At the r2SCAN+rVV10 level, MgCp2 adsorbed on bare α-quartz SiO2(0001), closed by siloxane bridges (coverage 0.70 per nm², intact) shows a total Bader charge summed over the adsorbate atoms, net of nuclear charge of 0.01 e and a vacuum level shift ΔE$_{vac}$ due to adsorption of 0.02 eV. At the r2SCAN+rVV10 level, Sn(OMe)4 adsorbed on bare Cu(111) (associative (non-dissociative) adsorption at 1.14 nm⁻²) (remark: partly dissociated, with a bond stretched by over 18%) shows a total Bader charge summed over the adsorbate atoms, net of nuclear charge of -0.85 e and a work function change upon adsorption of -0.70 eV. According to r2SCAN+rVV10, Si(OEt)4 adsorbed on Ru(0001), with a quarter layer of O in hcp hollows (2×2) (associative (non-dissociative) adsorption at 0.99 nm⁻²) has a total Bader charge summed over the adsorbate atoms, net of nuclear charge of 0.02 e and a work function change upon adsorption of -1.76 eV. According to r2SCAN+rVV10, AlMe2Cl adsorbed on aminated monoclinic HfO2(001), with 3.8 bridging NH2 and 3.8 bridging OH per nm² (associative (non-dissociative) adsorption at 0.95 nm⁻²) (remark: the surface is metastable, as it has a lower form) has a total Bader charge summed over the adsorbate atoms, net of nuclear charge of 0.06 e and a vacuum level shift ΔE$_{vac}$ due to adsorption of 0.72 eV.